DFT results

Within r2SCAN on r2SCAN+rVV10 geometries, a free-standing (100) slab of antipolar orthorhombic (Pbca) Hf<sub>0.5</sub>Zr<sub>0.5</sub>O<sub>2</sub> with 6 cation layers (Miller indices referred to a 10.0 × 5.2 × 5.1 Å cell, alternating Hf and Zr planes, clean surface) (remark: not checked against measurements; it may have no barrier to the lower form; only metastable) is found to have a surface energy γ (mean of both faces) of 1.99 J m-2, an energy with respect to the bulk monoclinic (P21/c) phase of 588.6 meV per cation and a magnitude of the vacuum potential step across the slab of 0.00 eV.

Within PBEsol on r2SCAN+rVV10 geometries, a polar o-phase (Pca21) ZrO<sub>2</sub> (011) film with 12 layers of metal ions and vacuum on both sides (polar axis along c, 3 H<sub>2</sub>O adsorbed on each surface and 1 H⁺ transferred from the positive to the negative surface per 38 Å² cell) (remark: not checked against measurements) is found to have a surface energy γ (mean of both faces, relative to the crystal and free H2O at 0 K) of -0.24 J m-2 and an energy with respect to the bulk monoclinic (P21/c) phase and isolated H<sub>2</sub>O at 0 K of 4.1 meV per cation.

Within r2SCAN+rVV10, a free-standing (01-11) film of 6 cation layers cut from hexagonal (P-3m1) La2O3 (indexed on a 3.9 × 3.9 × 6.1 Å cell, 2×1 cell, with 1 × (O replaced by 2 Cl) on each face per 55 Å² cell) (remark: not checked against measurements) is found to have a surface energy γ (mean of both faces, relative to the crystal and free HCl and H2O at 0 K) of -0.04 J m-2, an energy relative to the bulk hexagonal (P-3m1) phase and free HCl and H2O at 0 K of -11.5 meV per cation, a reaction energy relative to the bare film per O replaced by 2 Cl, consuming HCl and releasing H<sub>2</sub>O (negative if favorable) of -3.322 eV, a magnitude of the vacuum potential step across the slab of 0.00 eV and a ΔIP vs. bare film (bulk VBM reference, mean of both surfaces) of 2.14 eV.